Calculated properties

Formula  Symmetry  System  Functional  Remark  Formation energy [eV]
MgZnO₂ (magnesium zinc oxide)  R-3m  neutral O vacancy defect (next to 6 Mg), 32-atom cell, from the pure elements  PBE  -  6.6
InGaAlAs₃ (indium gallium aluminum arsenide)  P3m1  neutral As vacancy defect (next to 1 Al and 3 Ga), 24-atom cell, from the pure elements  rSCAN  doubtful: it includes the strain energy of another functional's geometry  3.5